Simulation summary

Calculations on a (110) film of YScPd2 (about 7 Å thick, with Cu for the outermost Pd) with MS-B86bl yield a WF of 3.06 eV.